Simulation summary

In$_{3}$Ga$_{3}$As$_{5}$Sb (P3m1) by DFT (r2SCAN) → theoretical gap between filled and empty levels 0.000 eV
CaC2-type barium peroxide(110) surface, 13.3 Å film by DFT (r2SCAN) → electron affinity 0.57 eV
titania(001) surface (Pnma), 9.0 Å film by LDA+U → electron affinity 3.83 eV; vs experiment: TiO2 (phase not stated): electron affinity = 4.2 eV (approximate, solar cell photoanode)
MnFeGaAs(001) surface (P2$_{1}$), 14.0 Å film by DFT (PBEsol) → mean distance to the nearest neighbour 2.372 Å, distance between the film's outermost nuclei 12.88 Å, shortest distance between two atoms 2.296 Å
HfTaC$_{2}$(11-20) surface (R-3m), 4.8 Å film by DFT-LDA (remark: doubtful) → density of states within about 0.2 eV of the Fermi level 0.519 states/eV per atom
TiCrBr$_{6}$, two-dimensional (2D) nanosheet by hybrid DFT (HSE06) → largest spin moment on one atom 3.115 μB
Ga$_{3}$Al$_{2}$P$_{2}$As$_{3}$(11-20) surface (R3m), 8.0 Å film by SCAN → electron affinity 4.09 eV
Nb$_{3}$CN$_{2}$(010) surface (Immm), 8.8 Å film by optB88-vdW → density of states within about 0.2 eV of the Fermi level 0.503 states/eV per atom
RuAsP (Pmn21), Co substituting for Ru, 1 in 8 by DFT (PBE) → lattice constant a 2.953 Å, lattice constant b 5.293 Å, lattice constant c 6.046 Å, mean distance from the doped site to its 6 nearest neighbours 2.371 Å, change in volume per atom -1.004 %
α-tungstic oxide (P4/nmm), Nb$_{\mathrm{W}}$, 25% Nb by DFT (PBE) → lattice constant a 5.418 Å, lattice constant c 3.966 Å, mean distance from the doped site to its 5 nearest neighbours 1.940 Å, change in volume per atom 1.727 %
TaNbN$_{2}$ (Cmc2$_{1}$), Ti$_{\mathrm{Ta}}$, 1 in 8 by MACE-MPA-0 (machine-learned potential) → substitution energy -0.68 eV
Fe$_{2}$SeTe(100) surface (Pmmn), 3.9 Å film by DFT (PBEsol) → surface energy 0.35 J/m²
FePt2Ni (Pmmm) by PET-OMat-S (machine-learned potential) → formation energy -0.20 eV per atom
Sn$_{4}$Ge$_{8}$SeS$_{3}$Te$_{8}$ (P3m1) by DFT (PBE) → hole mass (harmonic mean over directions) 0.163 m_e, energy of mixing from SnGe2SeTe2 and SnGe2STe2 in the P3m1 structure 0.231 meV/atom
K$_{2}$MgNiF$_{6}$ (P4/mmm) by r2SCAN+rVV10 → largest spin moment on one atom 1.779 μB
GST124 (R-3m), Br$_{\mathrm{Te}}$ (next to 3 Sb and 3 Te), 1 in 16 by DFT (PBEsol) → substitution energy -0.30 eV
RuCoAl$_{2}$(110) surface (P4/mmm), 6.2 Å film by DFT (PBEsol) → surface energy 2.48 J/m²
SnSi4Ge5 (Imm2), neutral Si-on-Ge antisite (site 2 of 5), 30-atom cell, from the pure elements by DFT-LDA (remark: doubtful: it includes the strain energy of another functional's geometry) → formation energy 0.08 eV
Ni$_{2}$Ge$_{3}$ (P-3m1) by DFT (PBE) → formation energy -0.08 eV per atom
In2GaSb3 (Imm2), (010) surface, 6.8 Å film by r2SCAN+rVV10 (remark: doubtful: it includes the strain energy of another functional's geometry) → surface energy 0.61 J/m²
α-cristobalite-like carbon dioxide(001) surface (P4$_{1}$2$_{1}$2), 9.9 Å film by DFT (PBE) → ionization energy 9.15 eV
ZrTiGeSi3 (C2) by DFT (PBE) → volume 15.9 Å³ per atom
TiPdZn$_{2}$(110) surface (P4/mmm), 8.5 Å film by DFT (PBE) (remark: doubtful: it includes the strain energy of another functional's geometry) → surface energy 1.30 J/m²
Pd$_{2}$GeSi(100) surface (Pmn2$_{1}$), 3.5 Å film by DFT (r2SCAN) → work function 4.80 eV